DFT results

Calculations on ordered Mg₀.₈Zn₀.₂Se [P2₁] with r2SCAN meta-GGA yield an ion-clamped dielectric constant (r²SCAN) of 4.57.
With phonons alone in r²SCAN, at 300 K, we obtain for KPd₅As₃ [Cmcm] a mean free path of conduction electrons at room temperature with the r2SCAN meta-GGA of 3.7 nm.